First-principles data

r2SCAN+rVV10 gives Ba3Te7U (space group Imm2, orthorhombic) a U spin moment magnitude (with SOC) of 1.96 μB and a total spin moment (SOC included) of 1.92 μB per formula unit.
r2SCAN predicts that La2Rh4Sb3Ti (space group P-4m2, tetragonal) has a Ti spin moment magnitude (with SOC) of 0.70 μB and a total spin moment (SOC included) of 1.73 μB per formula unit.
r2SCAN gives KNiS4U2 (space group Cmcm, orthorhombic) a Ni spin moment magnitude (with SOC) of 0.18 μB, a U spin moment magnitude (with SOC) of 2.07 μB and a total spin moment (SOC included) of 4.76 μB per formula unit.
r2SCAN predicts that MnPt2Sn4 (space group R-3m, rhombohedral) has a Mn spin moment magnitude (with SOC) of 3.96 μB.
r2SCAN gives Au6CoZn12 (space group R-3m, rhombohedral) a Co spin moment magnitude (with SOC) of 1.30 μB.
r2SCAN+U predicts that HgCrMoF6 (space group P-31c) has a Cr spin moment magnitude (with SOC) of 2.43 μB, a Mo spin moment magnitude (with SOC) of 1.77 μB and a total spin moment (SOC included) of 6.00 μB per formula unit.
r2SCAN+rVV10 predicts that BrCl6RuTl (space group P1, triclinic) has a Ru spin moment magnitude (with SOC) of 1.23 μB.
r2SCAN gives Li3Se6Sn2U (space group C2/m, monoclinic) a U spin moment magnitude (with SOC) of 1.26 μB.
r2SCAN+rVV10 gives Al2MnTe4 (space group I-4, tetragonal) a Mn spin moment magnitude (with SOC) of 4.38 μB.
r2SCAN gives CoGaIrSc (space group F-43m, cubic) a Co spin moment magnitude (with SOC) of 1.16 μB.
r2SCAN+U predicts that LaMoO6Ra2 (space group C2/m, monoclinic) has a Mo spin moment magnitude (with SOC) of 0.52 μB.
r2SCAN predicts that Mn2Pt8Zn (space group C2/m, monoclinic) has a Mn spin moment magnitude (with SOC) of 3.98 μB.